Calculations on CsY2TlSe4(11-20) [P-6m2] (8.3 Å film) with DFT-HSE06 yield a theoretical E_g of 2.82 eV.
With HISS+SOC, we obtain for Ca2AsI [R-3m] a theoretical E_g of 2.45 eV.
Calculations on ordered Sn0.5Ge1.5C(11-20) [P3m1] (5.4 Å film) with r2SCAN+D3(BJ)+SOC yield a theoretical E_g of 0.00 eV.
Calculations on the (11-20) surface of In4P3Sb [R3m] (6.4 Å film) with DFT-HSE06 yield a theoretical E_g of 1.08 eV.
Calculations on a two-dimensional crystal of HfPt4S4Se6 [Cm] (1 layer) with HSE06+D3(BJ) yield a theoretical E_g of 1.33 eV.
Calculations on Y4Al3Zn3 [Amm2] with EV93 yield a theoretical E_g of 0.00 eV.
With HSE06+D3(BJ), we obtain for ordered SbGaS0.5Te0.5Se2 [Cm] a theoretical E_g of 0.57 eV.
With HSE12s, we obtain for ordered Rb0.5K0.5AgTe(11-20) [P-3m1] (7.1 Å film) a theoretical E_g of 2.23 eV.
Calculations on FePt5(10-10) [P-62m] (8.2 Å film) with DFT (LDA) yield a theoretical E_g of 0.00 eV.
With DFT-PBEsol, we obtain for Hf3NbC2Si2(11-20) [P3m1] (6.4 Å film) a theoretical E_g of 0.00 eV.
With DFT-HSE06, we obtain for Ti5Ru4Al [P4/mmm] a theoretical E_g of 0.00 eV.
With DFT-HSE06, we obtain for Cu6Zn(10-11) [R-3] (8.5 Å film) a theoretical E_g of 0.00 eV.